crystal, system, method, remark, "ΔEf per adsorbate at 9.9 nm^-2 vs. CH₄(g) and H₂(g), mean [eV]"
atomic carbon adsorbed as a layer on Al/Rh-terminated RhAl(110), slab cell with a surface area of 1.01 nm², rev-vdW-DF2, "not checked against measurements; the surface itself rearranges; may be far too high, as forms that rebuild the surface were set aside", 3.36